Simulation summary

TlGeI3 (R3m), +1.6% strain along [0001], no Poisson relaxation by GW (G0W0 from PBE) -> theoretical smallest direct gap 1.586 eV
Sb3BiSe2Te4, two-dimensional structure by PBE -> electron affinity 4.46 eV
LaYO3 (P-3m1), (0001) biaxial strain, ε = -1.6% by LDA -> hole mass (harmonic mean over directions) 6.223 m_e, energy relative to the unstrained cell 6.347 meV/atom, mean in-plane stress, positive in tension -4.623 GPa
Ga3Al3N5Sb (P3m1) by PET-OMat-S (machine-learned potential) -> volume 13.7 Å³/atom
In3Ga3N4Sb2 (Cm) by PBEsol -> volume 17.7 Å³/atom
CaCd2PSb (P3m1) by PBEsol -> volume 24.7 Å³/atom
Pb3HfZr2O9 (Cmmm) by mBJ -> theoretical smallest direct gap 3.493 eV
Ti3Mo3C2P4 (P-3m1) by LDA -> density of states within about 0.4 eV of the Fermi level 0.438 states/eV per atom
CsSnI2Br (Imma), Imma configuration by MACE-MPA-0 (machine-learned potential) -> volume 46.6 Å³/atom
TiSnSi2O8 (Immm) by PBE -> lowest optical phonon at the zone centre (negative if imaginary) 122.1 cm⁻¹
MgCdZnSe3 (P3m1) by PBEsol -> elastic Debye temperature 219.1 K
ScLuO3 (P3m1), (0001) biaxial strain, ε = +3.6% by SCAN -> theoretical smallest direct gap 4.210 eV